DFT-r2SCAN gives a phosphorus–boron defect pair (P$_{\mathrm{Si}}$–B$_{\mathrm{C}}$) in 4H-SiC (4H structure, net charge 0, at the C position with 4 Si atoms 1.89 Å away and the Si position with 4 C atoms 1.88 to 1.89 Å away) (remark: such values missed their lab check) an initial-state E$_B$(defective) − E$_B$(pristine) for C 1s, averaged over 3 atoms 2.3 Å from the defect center of 0.69 eV, an initial-state E$_B$(defective) − E$_B$(pristine) for Si 2p, averaged over 3 atoms 2.4 Å from the defect center of -0.61 eV, an initial-state E$_B$(defective) − E$_B$(pristine) for Si 2p, averaged over 6 atoms 3.2 Å from the defect center of 0.12 eV and an initial-state E$_B$(defective) − E$_B$(pristine) for Si 2p, averaged over 2 atoms 3.9 Å from the defect center of 0.09 eV.